Computed values

* In2TeSe (space group P-3m1), two-dimensional crystal, 2L: MACE-MPA-0+D3(BJ) (machine-learned potential) cleavage energy 0.24 J m-2
* SnCd2SiP4 (space group I-4), (100) surface plane, d_slab = 11.5 Å: HISS electron affinity (EA) 3.87 eV
* La3Co (space group Pnma), (100) surface, 3.5 Å film: DFT-PBEsol calculated bandgap energy 0.00 eV [expt.: bulk La3Co (D0_11, Pnma): band gap = 0 eV (a metal, no gap)]
* OsOF3 (space group Cmcm): HSE06+D3(BJ) calculated bandgap energy 0.00 eV
* Ga2AgSe4 (space group P-42m), Ag-site Cd (CdAg), substituted fraction x = 1/4: r²SCAN+SOC N(E) within ~0.4 eV of EF 0.388 states/eV per atom
* HfLaGe3 (space group P63/mmc): DFT (LDA) N(E) within ~0.4 eV of EF 0.271 states/eV per atom
* GaInYLa (space group F-43m): optB86b-vdW N(E) within ~0.2 eV of EF 0.557 states/eV per atom, mean Fermi speed 4.285 10⁵ m/s
* CdSbSe2I (space group C2/m), neutral I vacancy defect (VI), calculated in a cell of 30 atoms: DFT-r2SCAN mean radial shift ⟨Δr⟩ of the defect's first neighbours (negative if inward) 0.306 angstrom, greatest distance moved by any host atom 0.308 angstrom
* MgBrAt (space group C2/m), Mg-site Na (NaMg), substituted fraction x = 1/12: DSH (remark: doubtful: the k-mesh, or the interpolation on it, may be too coarse) calculated max. energy gap near EF 3.194 eV, total spin magnetic moment of the cell 1 μB, largest on-site spin moment 0.283 μB
* Pt8V (space group I4/mmm), Pt-site Ge (Ge(Pt)) (next to 10 Pt and 2 V), substituted fraction x = 1/24: DFT-r2SCAN (remark: doubtful: it includes the strain energy of another functional's geometry) ΔE_sub -0.30 eV
* Mn2SrBaF12 (space group R-3m): DFT-r2SCAN (remark: doubtful) mh* (harmonic average over directions) 4.714 m_e
* MnPtCuAl, (110) film, about 11 Å thick, with In for the outermost Al: DFT-r2SCAN N(E) within ~0.2 eV of EF 0.416 states/eV per atom, spin polarization near EF -15.49 %, largest on-site spin moment 4.191 μB
* Ti2Hf3Se9Te (space group P3m1), Hf-site Ta (TaHf) (site 1 of 3), substituted fraction x = 1/9: SCAN+rVV10 (remark: doubtful: it includes the strain energy of another functional's geometry) ΔE_sub 2.28 eV
* PbCa (space group P4/mmm), (101) surface plane, d_slab = 11.2 Å: DFT-r2SCAN specific surface energy 0.58 J m-2
* Zn4Cu4Ca (space group I4/m), (100) surface plane, d_slab = 8.2 Å: HSE03 N(E) within ~0.2 eV of EF 0.307 states/eV per atom
* SnTiZr, film, in (001) orientation,, film thickness ~8 Å, plane indexed on the ordered lattice: DFT-HSE06 magnetic moment per atom 0.66 μB/atom
* ZnLu2O4 (space group C2/m), Zn-site Ag (AgZn), substituted fraction x = 1/4: DFT-r2SCAN calculated max. energy gap near EF 2.569 eV, calculated E_LUMO − E_HOMO 0.393 eV
* low cristobalite (silica), (001) surface plane, d_slab = 7.0 Å: PET-MAD-S 1.6 (machine-learned potential) specific surface energy 2.18 J m-2 [expt.: SiO2 (amorphous, fused silica): mean surface energy = 0.3 J/m² (approximate, solid-vapour)]
* Li4SO3H4 (space group Pm): revM06 calculated bandgap energy 6.57 eV
* Sn3Si3N8 (space group Imm2): HLE16 ⟨ε∞⟩ 5.914, orientationally averaged refractive index in the long-wavelength limit 2.432
* Zn5Cu4Ag (space group P4/mmm), (110) surface plane, d_slab = 6.0 Å: SG4 workfunction 4.45 eV
* W2CaB6 (space group Immm), B-site Al (AlB) (8-fold site), substituted fraction x = 1/18: optB88-vdW N(E) within ~0.4 eV of EF 0.304 states/eV per atom
* AgLaCaTe3 (space group P21/m), (001) surface plane, d_slab = 9.5 Å: DFT-PBEsol E_vac − E_VBM 4.91 eV
* Ni9TaSi2 (space group P4/mmm): OFR2 N(E) within ~0.4 eV of EF 0.476 states/eV per atom